Calculated properties

r²SCAN+D3(BJ) run on WMo2S5Te [P3m1], -0.5% biaxial strain parallel to (0001) finished: εzz (z normal to the (0001) plane) = 0.289 %